We ran LDA on a bilayer of α-In2Se3-type Ga2Se3 (fourfold side down) in AbBcA AbBcA stacking (bottom-up stacking notation, uppercase anions) (remark: not checked against measurements; rough, as the gap is nearly or fully closed) and found that its energy relative to AbBcA BcCaB stacking is 73.84 meV per unit cell, its interlayer spacing between the facing atomic planes is 3.812 Å and its electrostatic potential step (vacuum above minus below) is -2137.0 mV.
We ran rev-vdW-DF2 on a bilayer of α-In2Se3-type Ga2S3 (fourfold side down) midway between AbBcA BcCaB and AbBcA CaAbC stacking (bottom-up stacking notation, uppercase anions) (remark: not checked against measurements; sensitive to the choice of valence shells) and found that its energy relative to AbBcA BcCaB stacking is 17.55 meV per unit cell and its interlayer spacing between the facing atomic planes is 3.218 Å.